Calculations on K2OsBr6 (space group C2/m, monoclinic) with r2SCAN meta-GGA yield a magnetic moment per atom of 0.22 μB per atom.

With HISS, we obtain for the (110) surface plane of Ta5Fe (space group P4/mmm, tetragonal) (4.5 Å film) a magnetic moment per atom of 0.14 μB per atom.

Calculations on CsKRhF6 (space group P3m1) with OFR2 yield a magnetic moment per atom of 0.11 μB per atom.

With HSE06 hybrid DFT, we obtain for the (100) surface plane of Co2Zn2Ga (space group P4/mbm, tetragonal) (8.8 Å film) a magnetic moment per atom of 0.55 μB per atom.

Calculations on the (010) surface plane of W2MoVO8 (space group Cmm2, orthorhombic) (6.8 Å film) with DFT (PBEsol) yield a magnetic moment per atom of 0.06 μB per atom.

Calculations on a (101) film of MnFe2Al3 (about 8 Å thick ({310} on the underlying cubic axes), with In for the outermost Al) with HSE06 hybrid DFT yield a magnetic moment per atom of 1.19 μB per atom.

With DFT (PBEsol), we obtain for the (10-10) surface plane of CrRhAs (space group P-62m, hexagonal) (5.5 Å film) (remark: not the ground state) a magnetic moment per atom of 1.17 μB per atom.

Calculations on ordered Ta0.5Nb0.5WCo6 (space group Fmm2, orthorhombic) with r2SCAN meta-GGA yield a magnetic moment per atom of 0.76 μB per atom.

Calculations on the (101) surface plane of MnFeAl4 (space group P4/mmm, tetragonal) (5.6 Å film) with HSE06 hybrid DFT yield a magnetic moment per atom of 0.98 μB per atom.

With DFT (PBEsol), we obtain for the (001) surface plane of MnGaSn (space group I4/mmm, tetragonal) (6.1 Å film) a magnetic moment per atom of 0.99 μB per atom.

With DFT-LDA, we obtain for Ba2CoN2 (space group I4/mmm, tetragonal) a magnetic moment per atom of 0.20 μB per atom.

With r2SCAN meta-GGA, we obtain for the (11-20) surface plane of FePtPdNi (space group R3m, rhombohedral) (6.7 Å film) a magnetic moment per atom of 1.22 μB per atom.